optB86b-vdW gives an antiparallel bilayer of boron phosphide on WS2 in AbA Ac stacking (stacking written from the bottom layer up, anion sites capitalized, lattice mismatch fully accommodated by strain) (remark: not checked against measurements; sensitive to the choice of valence shells) an energy relative to AbA Ba stacking of 24.99 meV per unit cell and a perpendicular distance between facing atomic planes of neighbouring layers of 3.679 Å.